DFT results

Crystal; Symmetry; Method; Result
BaSr2PbF8; I4/mmm; DFT (r2SCAN); "band gap's slope at 300 K (by vibrations at a fixed lattice) -2.20 meV/K; band gap's zero point shift (by vibrations at a fixed lattice) -925 meV; band gap's shift at 300 K (by vibrations at a fixed lattice) -1291 meV"
silicon; -; DFT (r2SCAN); "band gap's slope at 300 K -0.21 meV/K; band gap's zero point shift -53 meV; band gap's shift at 300 K -90 meV; band gap's change from 0 to 300 K -37 meV; mean phonon 42 meV"
CuGaTeSe; Cc; DFT (r2SCAN); "band gap's slope at 300 K (by vibrations at a fixed lattice) -0.12 meV/K; band gap's zero point shift (by vibrations at a fixed lattice) -20 meV; band gap's shift at 300 K (by vibrations at a fixed lattice) -46 meV"
B3 magnesium selenide; -; DFT (r2SCAN); "band gap's slope at 300 K (by vibrations at a fixed lattice) -0.93 meV/K; band gap's zero point shift (by vibrations at a fixed lattice) -169 meV; band gap's shift at 300 K (by vibrations at a fixed lattice) -370 meV"